Computed values

Zr₂Au₂In in P4/mbm (on the lattice of Zr2Ni2In) was studied in DFT (PBE), where its density of electronic states g(E) within roughly 0.2 eV on either side of the Fermi level equals 0.519 states/eV per atom.
CLLC in P4/mmm (-2% biaxial strain in the (001) plane) was studied in DFT (PBE), where its εzz (z normal to the (001) plane) equals 0.974 %.
In₂AlPSb₂ in C2/m (at 2 GPa) was studied in DFT (PBE), where its density of electronic states g(E) within roughly 0.4 eV on either side of the Fermi level equals 0.304 states/eV per atom.
Within PET-OMat-S (machine-learned potential), Co2PtO4 in Imma (remark: not the ground state) is found to have a B0 of 130 GPa.